DFT results

We ran HLE17 on Zr3Ir2RhAl3 in #189 and found that its near-Fermi-level density of states (DOS, window half-width ≈ 0.2 eV) is 0.632 states/eV per atom. When the (010) surface plane of SrNi2Ga2 in #70 (7.8 Å film) is calculated with GGA-PBEsol, the near-Fermi-level density of states (DOS, window half-width ≈ 0.2 eV) is 0.593 states/eV per atom.